* Y3Fe2Al3O12 (Ia-3d), compare: mixture: PBEsol against the same mixture energy in PBEsol above the mixture of its competing phases 55 meV per atom
* Zr3HfRb2O9 (No. 160), compare: mixture: PBEsol against the same mixture energy in PBEsol above the mixture of its competing phases 40 meV per atom
* SrSe7O15 (No. 6), compare: mixture: PBEsol against the same mixture energy in PBEsol above the mixture of its competing phases 52 meV per atom
* Ir2Si (No. 62), compare: mixture: PBEsol against the same mixture energy in PBEsol above the mixture of its competing phases 32 meV per atom
* SnCuPd2 (No. 225), compare: mixture: PBEsol against the same mixture energy in PBEsol above the mixture of its competing phases 14 meV per atom